Calculated properties

According to PBEsol, Co$_{3}$Fe$_{2}$Pd$_{2}$ (No. 12) has a magnetic moment per atom of 1.6 μB per atom.
At the PBEsol level, Ni3Fe2Co3 (Pm) (remark: doubtful: the run may have ended in a false, metastable or unconverged electronic or spin state) shows a magnetic moment per atom of 0.7 μB per atom.